Simulation summary

RPBE//rev-vdW-DF2 run on cleavage of hydrogen from surface-bound HCO, with CO and H both staying adsorbed, on NiAl(100) terminated by aluminum finished: intrinsic activation energy of the surface step, from the adsorbed reactant = 1.98 eV
B3LYP-D4/C-PCM run on second transition state in the aqueous cleavage of the Si-C bond of SiH-CH2 at a corner of the cage Si4(CH2)6, whose other corners bear H (a cluster model of SiC) by water, 3 further explicit waters, in pure water, associative path; at this point: Si-C breaks and H transfer finished: Si–C_LG distance (LG: leaving group) = 2.485 Å, imaginary frequency magnitude = 375 1/cm
PBEsol on r²SCAN geometries run on one excess Ni atom in hydrogenated a-SiCN at 21 at.% H, mean over cells' lowest sites (remark: not checked against measurements; the glass is a bond-switching model; the guest binds to a flaw of the glass in some cells) finished: transition level ε(2+/0) measured from the VBM = 0.73 eV, transition level ε(0/1-) measured from the VBM = 1.66 eV
rev-vdW-DF2//r²SCAN+rVV10 run on Ir(111)-O(2×2) at θ_O = 1/4 ML in fcc sites, after 3.9 nm⁻² of F adsorb, 1.02 nm² cell (remark: r2SCAN+rVV10 missed its lab check on level shifts) finished: work function (WF) = 7.14 eV, Δφ vs. the unmodified surface = 1.29 eV
RPBE//rev-vdW-DF2 run on reaction CO* → C* + O* on Al-terminated RuAl(100) precovered with 11.2 CO per nm², 1.07 nm² cell (remark: an adsorbed state may be short-lived; the layer rearranges into a higher form than its reference, and a lower one may exist; the surface itself rearranges) finished: reverse barrier height, Eb,rev, from products at infinite separation on the surface = 1.58 eV
CCSD(T)//ωB97X-D3(BJ) run on the gas-phase silylation RuOF4 + SiH2Cl2 → RuO(SiHCl2)F3 + HF (remark: not checked against measurements; its basis overbinds saddles with such heavy atoms, so the barrier is probably too low) finished: ΔH‡(298 K) relative to separated reactants on the singlet surface = 120.0 kJ mol⁻¹
r2SCAN run on non-crystalline In–Ga–Zn oxide with [In]:[Ga]:[Zn] = 2:1:3, O atom (bonded to 2 In, 1 Ga and 1 Zn; 3.70 Å from the defect) at an O vacancy (charge 0; the missing O was bonded to 3 In and 1 Zn; nearest metals In at 1.7 Å, Zn at 1.9 Å, In at 2.5 Å, In at 2.6 Å and In at 3.2 Å) (remark: not checked against measurements; a learned potential made the glass; includes a lasting rearrangement of the glass; with the core hole its sign may differ) finished: initial-state ΔBE(O 1s) vs. the O mean in the defect-free film = 0.61 eV, O 1s binding energy shift without final-state effects, relative to the same atom in the absence of the defect = 0.10 eV
PBEsol on rescaled r²SCAN geometries run on SrTiO3 in Pm-3m, cleavage on the (110) plane, cubic perovskite structure, a cut that shares one atomic plane's atoms between the two sides, with O outermost on both sides (remark: not checked against measurements; in r2SCAN the structure is unstable, or nearly so, even before it's strained; this cut was chosen for its relaxed work, and a flat one may break fewer bonds) finished: rigid decohesion energy (sum over both surfaces, no relaxation) = 4.47 J/m^2, peak cohesive stress in unrelaxed cleavage, approximated by the stress at r2SCAN's peak-stress opening = 30.6 GPa
RPBE on r²SCAN geometries run on tetragonal Ru2Al3 in I4/mmm, vacancy-assisted Rh migration, starting from Rh on Al's site and a vacancy of Al, whose lowest pair has Rh moved to Ru's site (remark: the same calculation in r2SCAN missed its lab check; an upper bound) finished: extrinsic diffusion activation energy (fixed vacancy concentration) = 0.64 eV
optB86b-vdW on r²SCAN geometries run on WC in P-6m2, dissolved In, rich limits set by the pure elements or spontaneous vacancies, ignoring other compounds (remark: the same calculation in r2SCAN missed its lab check; this route is in doubt) finished: Q (V_C mechanism, equilibrium, W-rich, from the most stable site) = 9.07 eV, equilibrium activation energy Q for diffusion via C vacancies in the C-rich limit, measured from its lowest-energy site = 10.54 eV
ωB97X-D3(BJ) run on post-reaction complex of the abstraction MoF5 + SiCl3 → MoF4 + SiCl3F in the gas phase, triplet finished: entropy with respect to the infinitely separated reactants (298 K, 1 bar) = -158.1 J/(mol K), sum of Hirshfeld charges on the atoms of the first reactant = -0.28 e, net spin population on the first reactant fragment = 1.99
PBEsol on HSE06 geometries run on diamond cubic silicon, interstitial Rh (Rh_i), charge +1, spin 1, about Td symmetry, nucleus: Si with 4 Si at 2.35 to 2.36 Å, 4.54 Å from the atom with the most spin, mean of 12 alike (remark: not a gapped ground state in this method) finished: spin-up minus spin-down electron count in the atom's Voronoi cell = 0.017 electrons
LDA run on HfO2 in the polar orthorhombic Pca2₁ phase with La on 12.5% of the cation sublattice, layered by filling adjacent cation planes ⊥ b in turn, and charge-compensating vacancies on 3.12% of O sites, stress-free, Hf28La4O62 cell (remark: not checked against measurements) finished: calculated bandgap (counting any defect levels) = 3.42 eV
r²SCAN+rVV10 run on an O vacancy near the interface of amorphous La2O3 on amorphous SiO2, 2.4 Å into the amorphous La2O3 from interface 1, total charge 0, reaction: the O vacancy + H2 → 2 H on its cations (remark: one path at one site in one model; a doubtful saddle; no saddle lies above both ends; a lower spin state wasn't relaxed; not checked against measurements) finished: transition-state energy relative to the isolated neutral site and gas-phase H2 = 0.04 eV
PBEsol on rescaled r²SCAN geometries run on tetragonal Al3Zr (zirconium trialuminide) in I4/mmm, freestanding 0.71-nm-thick (110)-oriented thin film, D023 structure, 5 atomic layers, both faces Al-terminated, 300 K, current along [1-10] (remark: not checked against measurements) finished: ballistic conductance per unit width at E − EF = -0.2 eV = 5.11 G₀/nm, ballistic conductance per unit width at E − EF = -0.1 eV = 4.91 G₀/nm, ballistic conductance per unit width at E − EF = +0.1 eV = 3.34 G₀/nm, ballistic conductance per unit width at E − EF = +0.2 eV = 2.44 G₀/nm
RPBE run on Ta adatom on Pd(100) (remark: the same calculation in r2SCAN+rVV10 missed its lab check on barriers; the adatom is metastable, as it's lower once it enters or rearranges the surface; the program warned about an electronic state; the slab's magnetism may be an artefact) finished: minimum activation energy for surface diffusion by hopping = 1.868 eV, energy barrier for the exchange mechanism with a surface atom = 0.108 eV
RPA on r²SCAN's orbitals run on interstitial Ag atom in sp²-bonded a-BN, charge +1, mean over cells (remark: not checked against measurements; the glass is a bond-switching model; from 1 of 3 cells) finished: ΔEm relative to r2SCAN for migration 10 Å from the lowest site = 0.00 eV
TASK on r²SCAN geometries run on Mg-substituted InSb (F-43m, 1.56% Mg occupancy on the In site, 2.3×10²⁰ cm⁻³), periodic array of neutral dopants, at the undoped r2SCAN+rVV10 lattice, no spin-orbit coupling (remark: not checked against measurements) finished: doping-induced valence band edge shift (aligned at the host cores) = 0.017 eV, Bloch spectral weight of the VB edge = 99 %, atom-projected weight of Mg at the valence band edge EV = 0.1 %, dopant-induced CB edge shift (host-core reference) = 0.054 eV, spectral weight retained by the conduction band edge = 97 %, Mg-projected weight of the conduction-band edge = 0.1 %
PBEsol run on amorphous InGaZnO4 with a surface OH density of 6.9 nm⁻², band of the O-H stretch of weakly hydrogen-bonded OH bonded to Ga (one mode per cell) at the reacting site before the step O-H* + HfCl4 → O-HfCl3* + HCl, 1.2 nm² cell (remark: not checked against measurements; one small patch, and a learned potential made the glass; rough, from few k-points) finished: integrated IR absorption intensity per cell, summed over both in-plane polarisations = 420 km/mol
rev-vdW-DF2 run on hydroxylated monoclinic HfO2(-111) slab carrying 2.3 bridging and 2.3 terminal OH groups per square nanometer, band of the Hf-O stretch of OH bonded to Hf (mixed with the motion of the slab's own bonds; torsion of OH bonded to Hf; one mode per cell) at the reacting site before the step O-H* + ZrCl4 → O-ZrCl3* + HCl, 1.3 nm² cell (remark: not checked against measurements; less sure, as it couples to atoms that were held) finished: infrared band strength per cell for out-of-plane polarisation = 14 km/mol
r2SCAN run on zinc blende gallium(III) arsenide in F-43m, As-Be pair (AsGa–BeGa), charge 0, Cs symmetry, local vibrational mode: the highest of 3 finished: harmonic vibrational frequency = 482 1/cm, vibrational wavenumber in the harmonic approximation using a cell with 64 sites and a single k point = 473 1/cm
r2SCAN run on non-crystalline In–Ga–Zn oxide with [In]:[Ga]:[Zn] = 1:1:4, O atom (bonded to 1 Ga and 2 Zn; 3.66 Å from the defect) at interstitial H (charge -1; as a hydroxyl; nearest metals Zn at 2.5 Å, Zn at 2.5 Å, In at 2.7 Å, Zn at 2.7 Å and Zn at 2.8 Å) (remark: not checked against measurements; a learned potential made the glass; metals trap two of the electrons, and in HSE06 such forms are almost never as stable as charge +1; includes a lasting rearrangement of the glass; without the cell's charged background, about 0.2 eV higher per unit of positive charge; with the core hole its sign may differ) finished: initial-state ΔBE(O 1s) vs. the O mean in the defect-free film = -0.59 eV, O 1s binding energy shift without final-state effects, relative to the same atom in the absence of the defect = -0.21 eV
HSE06 run on α-aluminium oxide, Ni-for-Al substitution (NiAl), charge -1, spin 1, about C3 symmetry, nucleus: O with 3 Al at 1.81 to 1.92 Å and 1 Ni at 1.98 Å, 1.98 Å from the atom with the most spin, mean of 6 alike finished: isotropic part of the ¹⁷O hyperfine tensor = -20.3 MHz, electron–nuclear dipolar coupling constant T for ¹⁷O (A∥ = A_iso + 2T) = -5.00 MHz, nuclear quadrupole coupling constant of ¹⁷O = 2.29 MHz, asymmetry of the EFG tensor = 0.55, spin-up minus spin-down electron count in the atom's Voronoi cell = 0.044 electrons, spin-up minus spin-down s occupation in the atom's PAW sphere = 0.005 electrons
r2SCAN run on B atom on the Si dangling-bond site, back-bonded to two Si and one O, near the HfSiO4/Si(001) interface, 0.6 Å into the Si from interface 2, the lower (001) face of Si against HfSiO4 (remark: one site in one model; shallow levels aren't counted) finished: stable charge q for EV ≤ EF ≤ EC of Si = 0.00 e